r2SCAN run on Tl2(IO3)3(100) surface (P-1, triclinic) finished: surface energy σ = 0.3 J/m^2
r2SCAN run on hexagonal RhB(10-12) surface finished: surface energy σ = 2.0 J/m^2
r2SCAN run on ZrFe4Al intermetallic (F-43m, cubic), (331) face finished: surface energy σ = 2.3 J/m^2
r2SCAN run on TaIr8As23 (tantalum iridium arsenide) (Pm, monoclinic), (010) face (remark: may be polar) finished: surface energy σ = 1.1 J/m^2
r2SCAN run on PrZn8Ti7F48 (praseodymium zinc titanium fluoride) (R-3, rhombohedral), (01-12) face finished: surface energy σ = 0.3 J/m^2
r2SCAN run on ScMgAl2 (P4/mmm), (101) surface finished: surface energy σ = 1.5 J/m^2
r2SCAN run on Tl2HgSnTe4 (thallium mercury tin telluride) (I-42m, tetragonal), (110) face finished: surface energy σ = 0.2 J/m^2
r2SCAN run on CsCl-type LaTl(110) surface finished: surface energy σ = 0.8 J/m^2
r2SCAN run on BaPdTeO6(0001) surface (P312, trigonal) finished: surface energy σ = 0.9 J/m^2
r2SCAN run on LiPd2Ag3 (P4/mmm), (110) surface finished: surface energy σ = 1.1 J/m^2
r2SCAN run on Ta4NbW4 intermetallic (I4/mmm, tetragonal), (211) face finished: surface energy σ = 3.2 J/m^2
r2SCAN run on Y4TiN4 (yttrium titanium nitride) (R-3m, rhombohedral), (10-17) face finished: surface energy σ = 1.0 J/m^2
r2SCAN+U run on BaMnF4 (barium manganese fluoride) (Cmc2_1, orthorhombic), (061) face finished: surface energy σ = 0.5 J/m^2
r2SCAN+rVV10 run on G-phase Hf6Co7Al16(331) surface finished: surface energy σ = 2.4 J/m^2
r2SCAN run on CaYRuH6 (F-43m), (111) surface finished: surface energy σ = 0.7 J/m^2
r2SCAN run on Ca2Zr3O8 (C2/m), (31-1) surface finished: surface energy σ = 0.9 J/m^2
r2SCAN run on LiNbO3-type MgGeO3(11-26) surface finished: surface energy σ = 1.4 J/m^2
r2SCAN+rVV10 run on NaPaO3 (Pm-3m), (110) surface finished: surface energy σ = 1.0 J/m^2
r2SCAN run on LiTa5Ru6 intermetallic (Immm, orthorhombic), (112) face finished: surface energy σ = 2.5 J/m^2
r2SCAN run on HfAu2Zn intermetallic (Fm-3m, cubic), (111) face finished: surface energy σ = 1.3 J/m^2
r2SCAN+rVV10 run on CdAlSbS(01-18) surface (R3m, rhombohedral) finished: surface energy σ = 0.7 J/m^2
r2SCAN run on ordered CaGe0.9375Si0.0625O3(211) surface (P-1, triclinic) finished: surface energy σ = 1.4 J/m^2
r2SCAN run on TaN (tantalum nitride) (P6_3/mmc, hexagonal), (10-12) face finished: surface energy σ = 1.7 J/m^2
r2SCAN run on LiLa20Ag3S32 (lithium lanthanum silver sulfide) (I-4, tetragonal), (312) face finished: surface energy σ = 0.6 J/m^2